First-principles data

| Compound | Symmetry | System | Theory | Remark | Result |
|---|---|---|---|---|---|
| CdZn2SeTe2 | I-4m2 | (100) face, film thickness 4.3 Å | DFT-PBEsol | - | electron affinity 3.46 eV |
| 1T-NbS2 | P-3m1 | Ni substituting for Nb, 1 in 9 | r2SCAN-L | - | density of electronic states g(E) within roughly 0.4 eV on either side of the Fermi level 0.515 states/eV per atom |
| Pt3S2Se2Te2 | Cm | (010) face, film thickness 7.7 Å | SG4 | doubtful: it includes the strain energy of another functional's geometry | surface energy 0.96 J m-2 |
| CaIrO3 | P6322 | substitutional Pt impurity at the Ir site, 1 in every 6 substituted | MS0 | - | density of electronic states g(E) within roughly 0.4 eV on either side of the Fermi level 0.317 states/eV per atom |
| Ti3NbGe5Si3 | P2 | neutral missing Ti atom (next to 5 Ge, 2 Nb, 5 Si and 2 Ti), cell size N_atoms = 36 | DFT-HSE06 | - | density of electronic states g(E) within roughly 0.4 eV on either side of the Fermi level 0.314 states/eV per atom |
| CaYAgAl | F-43m | (110) face, film thickness 5.1 Å | DFT-r2SCAN | - | work function Φ 3.19 eV |
| Ti2N2O | Cmc21 | (010) face, film thickness 9.0 Å | DFT-PBEsol | - | electron affinity 2.65 eV |
| Pb5Sn2S5Se2 | Cm | Bi substituting for Pb (site 1 of 5), 1 in 15 | OFR2 | doubtful: it includes the strain energy of another functional's geometry | substitution energy E_sub 1.08 eV |
| Cr4Sn | I4/m | - | DFT-HSE06 | - | density of electronic states g(E) within roughly 0.4 eV on either side of the Fermi level 0.403 states/eV per atom |
| Sc2PBi | P63/mmc | As substituting for Bi, 1 in 8 | DFT-PBEsol | - | density of electronic states g(E) within roughly 0.4 eV on either side of the Fermi level 0.542 states/eV per atom |
| NiTa2S6 | C2/m | - | r2SCAN+D3(BJ) | - | density of electronic states g(E) within roughly 0.2 eV on either side of the Fermi level 0.121 states/eV per atom |
| Hf2GaC | P63/mmc | - | PET-OMat-S (machine-learned potential) | - | frequency of the lowest Γ-point optical mode (negative values denote imaginary frequencies) 48.19 cm^-1 |